Crystal & Symmetry & Theory & E$_{f}$ [eV atom⁻¹] \\
\hline
MoFe$_{3}$ & Pm$\bar{3}$n & DFT-r2SCAN & 0.16 \\
Li$_{4}$AuI$_{5}$ & R3m & r²SCAN+rVV10 & -1.05 \\